Calculated properties

Task: estimate the rev-vdW-DF2 result for an ordered monolayer of the silanetriol C6H7F9O3Si (O-H* + R-Si(OH)3 → O-Si(OH)2R* + H2O, R = 1H,1H,2H,2H-perfluorohexyl) on 4H-SiC(0001), with one OH on each top Si atom (coverage 3.49 molecules nm⁻², 2 per surface cell) (remark: this kind of calculation missed its lab check; on the hexagonally stacked one of this polytype's two terraces; such changes were mostly too negative; the silanes aren't cross-linked; the uncoated slab has two close forms, which differ in work function).
Answer: work function shift ΔΦ on coating (vacuum-level step, excluding band bending) 1.38 eV

Q: What does DD-r²SCAN give for the point defect Cu_Y in bixbyite yttrium(III) oxide (Y site type: 6 × O at mean 2.28 Å, spin polarization 1 μB at q = +1 and 2 μB at q = 0, metastable minimum used for q = +1) (remark: may be a broken-symmetry spin state)?
A: The ΔQ in the one-dimensional configuration coordinate diagram (+1/0) is 2.88 amu^½ Å and the maximum atomic displacement between charge states +1 and 0 is 0.19 angstrom.

Task: estimate the LAK on r²SCAN geometries result for an O atom (bonded to 3 Ga; 3.21 Å from the defect) (the higher in coupling of 2 such) at an O vacancy (charge 0; the missing O was bonded to 3 Ga; nearest metals Ga at 1.6 Å, Ga at 1.6 Å, Ga at 2.9 Å, Zn at 3.7 Å and Ga at 3.7 Å) in amorphous gallium-zinc oxide (5:1 Ga:Zn) (remark: such values missed their lab check; a learned potential made the glass).
Answer: ¹⁷O QCC (C_Q) 5.49 MHz

Task: estimate the rev-vdW-DF2 result for the reaction Ru(cymene)(tmm)* + O* → Ru(cymene)* + CH2C(CH2)CH2O* on Ru(0001) precovered with 5.0 O per nm² (1.59 nm² cell, cymene: p-cymene, tmm: trimethylenemethane) (remark: this method missed its lab check on clean surfaces' barriers; a lower minimum lies just before the saddle; DFT didn't follow the whole path).
Answer: barrier height from the separately adsorbed reactants 0.12 eV

Q: What does r²SCAN give for a Ga atom (bonded to 4 O; 3.33 Å from the defect) at an O vacancy holding one H (charge -1; as H on metal; the missing O was bonded to 2 In and 1 Zn; nearest metals In at 1.5 Å, In at 1.8 Å, Zn at 2.1 Å, Ga at 3.3 Å and Zn at 3.5 Å) in low-density a-InGaZnO4 (ρ = 5.24 g/cm³) (remark: not checked against measurements; a learned potential made the glass; it may ionize in a larger cell; metals trap two of the electrons, and in HSE06 such forms are almost never as stable as charge +1; without the cell's charged background, about 0.2 eV higher per unit of positive charge; with the core hole its sign may differ)?
A: The initial-state chemical shift of the Ga 1s binding energy from its mean in the defect-free film is -0.06 eV and the change in the atom's initial-state Ga 1s binding energy on introducing the defect is 0.02 eV.

Task: estimate the DD-r²SCAN result for the Ca_Ga-Va_N associate in gallium(III) nitride (GaN) (most favourable atomic arrangement for each defect charge) (remark: not checked against measurements).
Answer: lowest of the three principal elastic dipole components, charge +1, Fermi level pinned to the VBM (positive = lattice dilation) 10.3 eV, intermediate principal double-force moment of the defect (elastic dipole, positive = expansive), charge +1, Fermi level at the top of the valence band 15.2 eV and most positive principal value of the elastic dipole tensor for charge state +1, Fermi level pinned at the VBM (positive for an expansive defect) 17.4 eV

Task: estimate the r²SCAN result for the point defect Ta_Al in α-aluminium oxide [R-3c] (net magnetization 0 μB (q = +2), 1 μB (q = +1)) (remark: this method missed its lab check).
Answer: charge-state transition level (2+/+) referenced to the VBM 3.72 eV and charge-state transition level (2+/+) under the CBM 3.43 eV

Q: What does HSE06 on r²SCAN geometries give for the nearest metal to an H on metal at an O vacancy holding one H (charge -1; with two electrons trapped on metals) in amorphous In-Ga-Zn oxide (In:Ga:Zn = 1:1:2) (remark: such values missed their lab check; a learned potential made the glass; most sites may ionize in a larger cell; some sites include a lasting rearrangement of the glass; most sites are probably less stable than at charge +1)?
A: The ⁷¹Ga nuclear quadrupole coupling constant C_Q (mean absolute value, 10 sites with Ga in that position) is 16.1 MHz, the lowest absolute value of e²qQ/h (C_Q) for ⁷¹Ga among 10 such sites occupied by gallium is 3.8 MHz, the magnitude of the strongest ⁷¹Ga NMR quadrupolar coupling C_Q among 10 such Ga sites is 30.0 MHz and the 1σ scatter in the magnitude of C_Q(⁷¹Ga) over 10 sites occupied by Ga is 7.3 MHz.

Task: estimate the r²SCAN result for interstitial C at the Σ5 (310)[001] symmetric tilt grain boundary in θ-CuAl2 (2.2 solutes per nm² of boundary) (remark: may include another fault beside the boundary).
Answer: smallest distance between an carbon atom and any aluminum atom 1.98 angstrom, Bader charge on the carbon solute -3.12 e and dilation normal to the GB plane relative to the clean GB 0.13 angstrom

Q: What does r²SCAN give for an O atom (bonded to 2 In and 2 Zn; 3.72 Å from the defect) at an O vacancy holding two H (charge +2; as one H on metal and a hydroxyl; the missing O was bonded to 3 In; nearest metals In at 2.0 Å, In at 2.1 Å, In at 2.3 Å, Zn at 3.4 Å and In at 3.6 Å) in amorphous indium-zinc oxide (5:1 In:Zn) (remark: such values missed their lab check; a learned potential made the glass)?
A: The ¹⁷O QCC (C_Q) is -1.60 MHz and the EFG tensor asymmetry is 0.33.

Q: What does HSE06 on r²SCAN geometries give for an O atom (bonded to 1 Ga and 2 Zn; 2.39 Å from the defect) at an O vacancy holding one H (charge -1; as H on metal; the missing O was bonded to 2 Ga and 2 Zn; nearest metals Ga at 1.6 Å, Ga at 2.1 Å, Zn at 2.4 Å, Zn at 3.3 Å and Zn at 3.4 Å) in amorphous gallium-zinc oxide (2:1 Ga:Zn) (remark: such values missed their lab check; a learned potential made the glass; metals trap two of the electrons; includes a lasting rearrangement of the glass)?
A: The ¹⁷O QCC (C_Q) is 6.31 MHz.

Q: What does r²SCAN+rVV10//rev-vdW-DF2 give for CCHCHCHC adsorbed on Ir(111) precovered with 5.8 O per nm² (1.03 nm² cell) (remark: the same calculation in rev-vdW-DF2 missed its lab check on clean surfaces; the layer rearranges into a higher form than its reference, and a lower one may exist)?
A: The formation energy relative to CH4(g) and H2(g) is 6.00 eV and the shift in adsorption energy vs. the clean surface (positive if weaker) is 1.23 eV.

Task: estimate the rev-vdW-DF2 result for the reaction MoH2Cp2* → MoH2(Cp)* + (Cp)* on Mo(110) precovered with 1.1 (Cp) per nm² (1.75 nm² of surface per periodic cell).
Answer: ν‡ (magnitude of the imaginary frequency, fixed slab) 77 cm-1 and zero-point energy correction to the forward activation energy -0.01 eV

Task: estimate the HSE06 result for the point defect Cr_Ge in argutite (germanium oxide) (charge -1, spin 3/2, about D2h symmetry, nucleus: O with 2 Ge at 1.84 Å and 1 Cr at 1.96 Å, 1.96 Å from the atom with the most spin, mean of 2 alike).
Answer: p contribution to the site's PAW-sphere spin magnetisation -0.002 electrons

Task: estimate the harmonic transition-state theory on rev-vdW-DF2 result for the reaction Co(iPr-amd)2* + O* → Co(iPr-amd)* + CH3CH(CH3)NC(CH3)(O)NCH(CH3)CH3* on Co(0001) (iPr-amd: N,N'-diisopropylacetamidinate) (remark: this method missed its lab check on barriers; close to its periodic image, so may depend on the cell's size; the barrier may be too low, as DFT didn't follow the whole path; the barrier may be far too high, as the path may not begin at the reactant's lowest pose; only an estimate, as no saddle converged).
Answer: base-10 logarithm of the per-site forward rate constant in s⁻¹ at 200 °C and unit coverages -15.7, base-10 logarithm of the per-site forward rate constant in s⁻¹ at 300 °C and unit coverages -11.4, base-10 logarithm of the per-site forward rate constant in s⁻¹ at 400 °C and unit coverages -8.4 and log10 of the reverse rate constant in s⁻¹ at 300 °C, per site at unit coverages -3.1

Task: estimate the rev-vdW-DF2 result for an antiparallel bilayer of GaSe-type AlSe on GaSe sliding from AbbA BaaB to AbbA CbbC stacking (stacking order: bottom → top, anions: uppercase, in-plane lattices: strained to match) (remark: not checked against measurements).
Answer: unit-cell parameter 3.769 angstrom, change in the electrostatic potential step (top vacuum minus bottom vacuum) 23.1 mV and switchable out-of-plane polarization P_2D (half the absolute change in dipole per area) 0.102 pC/m

Task: estimate the HSE06 on r²SCAN+rVV10 geometries result for zincblende Zn0.67Mg0.33O with 2.08% Zr and 2.08% charge-compensating vacancies on the cation sublattice (cell and ions relaxed to zero stress, single Zn30Mg16ZrO48 SQS cell) (remark: this method missed its lab check).
Answer: theoretical energy band gap (counting any defect levels) 2.82 eV

Task: estimate the HSE06 result for a Ga dangling bond back-bonded to three N atoms near the HfO2/GaN(0001) interface (0.7 Å into the GaN from interface 1, the Ga face, (0001), of GaN against HfO2, total charge 0, reaction: Ga• + HF → Ga-F + H) (remark: one path at one site in one model; the released atom ends up bonded, not free; not checked against measurements).
Answer: forward energy barrier 0.76 eV

Q: What does optB88-vdW//rev-vdW-DF2 give for the reaction SiBr3N(CH3)2* → N(CH3)2* + SiBr3* on Si-terminated Mo5Si3(110) (remark: not checked against measurements)?
A: The ΔE of reaction with adsorbates at infinite separation is -1.35 eV.

Q: What does rev-vdW-DF2 give for Cl loss from SiCl4* to give SiCl3* and Cl* on the Si-terminated (110) facet of Mo3Si already carrying 8.9 O adatoms per nm² (1.35 nm² of surface per periodic cell) (remark: this method missed its lab check on clean surfaces' barriers; the layer has a lower arrangement that the search missed; the layer rearranges into a higher form than its reference, and a lower one may exist; the clean surface's value is doubtful)?
A: The difference in gas-referenced transition-state energy between the covered and clean surfaces (covered − clean) is 0.96 eV.

Q: What does ωB97M-V/C-PCM//B3LYP-D4 give for aqueous-phase oxidation of the Ge-Ge bond of GeH(GeH3)2-GeH3 (Ge cluster model) by PAA + HF (1 mol dm⁻³ preassociated etchant, 3 further water molecules treated explicitly, oxidation in one elementary step) (remark: this method missed its lab check; probably too high, as this functional overestimates saddles with a long O-O bond)?
A: The ΔG‡ relative to separated reactants for 2 Ge-O bonds forming, Ge-Ge bond breaking, O-O bond breaking and H transfer, 25 °C is 159.6 kJ/mol.

Task: estimate the HSE06 result for N on O's site next to N on O's site in anatase TiO2 [I41/amd] (charge +1, spin 1/2, about Cs symmetry, nucleus: N with 1 N at 1.31 Å and 2 Ti at 1.90 to 1.93 Å, part of the defect, 1.31 Å from the atom with the most spin) (remark: this charge is never the stable one).
Answer: p contribution to the site's PAW-sphere spin magnetisation 0.209 electrons

Q: What does PBE0-D4//rev-vdW-DF2 give for solid Ir(thd)3 (hypothetical molecular crystal built by substitution in the Sc analogue's structure, C2/c, 4 f.u. in the primitive cell, crystallographic disorder replaced by an ordered arrangement) (remark: the same calculation in rev-vdW-DF2 missed its lab check on differences between like compounds)?
A: The magnitude of the static lattice energy (vibrations neglected) is 117.9 kJ/mol, the enthalpy of sublimation at 298 K, estimated as the static sublimation energy minus 2RT is 113.0 kJ/mol and the ΔE_disp (D4 part of the static sublimation energy) is 166.2 kJ/mol.

Task: estimate the r²SCAN result for a Zn atom (bonded to 4 O; 2.11 Å from the defect) at an O vacancy (charge +2; the missing O was bonded to 1 In, 1 Ga and 2 Zn; nearest metals Zn at 2.1 Å, Zn at 2.3 Å, Ga at 2.3 Å, In at 2.6 Å and Ga at 2.9 Å) in non-crystalline In–Ga–Zn oxide with [In]:[Ga]:[Zn] = 1:1:4 (remark: such values missed their lab check; a learned potential made the glass).
Answer: electric quadrupole interaction constant C_Q(⁶⁷Zn) 36.2 MHz and EFG tensor asymmetry 0.42